- atomic I adsorbed on Ni/Si-terminated NiSi(111) precovered with 1.9 acac per nm², 1.54 nm² cell, acac: acetylacetonate: rev-vdW-DF2 net QTAIM charge on the adsorbate -0.42 e, work-function difference between the surface with and without the adsorbate 0.08 eV, highest unscaled harmonic adsorbate frequency ω_max 117 cm-1
- iPrOH adsorbed on fluorinated wurtzite ZnO(10-10), with 11.9 F per nm², coverage 0.75 per nm², intact: r2SCAN+rVV10 (remark: the surface is metastable, as it has a lower form; a bond of the surface opens) net atoms-in-molecules (Bader) charge on the adsorbate 0.11 e, change in vacuum level on adsorption -1.14 eV